Calculated properties

Within r2SCAN, Ca2RhNbO6 (space group P21/m) is found to have a ρ_calc of 5.26 g/cm^3, an E_compound − E_competing phases of 16 meV per atom and an E_coh of 5.97 eV per atom.
Within r2SCAN+rVV10, YNiIn2 (space group Cmcm) is found to have an E_form of -0.55 eV per atom.
Pr3Au3Bi4 (space group I-43d) (no spin) was studied in PBE, where its atomic volume equals 27.9 Å3/atom.
Within PBE, Tb2CH2 (space group P-3m1) is found to have an E_form of -0.51 eV per atom.
Tl2CdSnSe4 (space group I-42m) was studied in r2SCAN+rVV10, harmonic, where its lowest zone-centre optical mode frequency calculated with r2SCAN (negative if imaginary) equals 25 cm^-1, its maximum Γ-point phonon frequency ω_max (r²SCAN, no non-analytic term correction) equals 241 cm^-1, its lowest cell-doubling phonon frequency (r2SCAN, negative if imaginary) equals 17 cm^-1, its r2SCAN imaginary soft-mode frequency (most negative value, 0 if none) equals 0 cm^-1, its highest frequency in the r²SCAN phonon dispersion equals 249 cm^-1 and its mean vibrational frequency from the r²SCAN functional equals 102 cm^-1.
RhTeI (space group P2_1/m) was studied in r2SCAN+D4, where its atomic volume equals 28.2 Å3/atom.
CsCrH2 (space group I-42d) was studied in r2SCAN+rVV10, where its maximum local moment m_max equals 3.03 μ_B, its magnetization equals 0.00 T and its energy gain of the FM state over the most stable alternative spin configuration equals -48 meV per magnetic atom.
CdUF6 (space group P-6) was studied in r2SCAN, where its calculated Eg equals 1.06 eV.
Within r2SCAN, LiMgRhAu (space group F-43m) is found to have an E_form of -0.44 eV per atom.
Within HSE06, Ra4BaS5 (space group P6_3/mmc) is found to have a calculated Eg of 3.19 eV.
Within r2SCAN, U2IrC2 (space group I4/mmm) is found to have a ρ_calc of 15.04 g/cm^3, an E_compound − E_competing phases of -32 meV per atom, an E_coh of 7.12 eV per atom and a density of states at the Fermi level of 0.67 per eV per atom.
Sr2InTaO6 (space group Fm-3m) was studied in r2SCAN, where its ρ_calc equals 6.90 g/cm^3, its E_compound − E_competing phases equals 38 meV per atom and its E_coh equals 6.04 eV per atom.